Calculated properties

At the r²SCAN level, FePSe (space group Pmn2_1) shows a DOS near E_F (about ±0.2 eV) of 0.138 states/eV per atom, a spin polarization near E_F of -14.61 % and a maximum spin magnetic moment on a single atom of 0.891 Bohr magnetons. At the GGA-PBEsol level, Ir3Sn2Pb (space group R32) shows an E_f of 0.0 eV/atom. According to GGA-PBEsol, WTiAl10 (space group P312) has an average volume per atom of 16 Å3/atom. At the PET-OMAD-S (machine-learned potential) level, CsLiS (space group R-3m) shows a lowest zone-center optical phonon frequency (negative if imaginary) of 42.61 cm^-1. At the PET-MAD-S 1.6 (machine-learned potential) level, Zr3Mo (space group Immm) (remark: without LO-TO splitting) shows a top zone-centre optical mode of 184 cm^-1. At the r²SCAN level, Ga2AlBP4 (space group Amm2) shows an E_f of -0.4 eV/atom. At the GGA-PBEsol level, TiNb5 (space group C2/m) shows a bulk modulus B of 169 GPa. At the HSE level, RbLiSnCl6 (space group P312) (at 3 GPa) shows a calculated band-gap energy of 4.4 eV.